{"formula": "V₄Cr₂N₇", "sg": "P-6m2", "xc": "r2SCAN", "volume per atom [A^3/atom]": 8.3}
{"formula": "ordered Hf₁.₅Zr₁.₅Mo₂N₃S₄Br₃", "sg": "P3", "xc": "r2SCAN", "volume per atom [A^3/atom]": 19.8}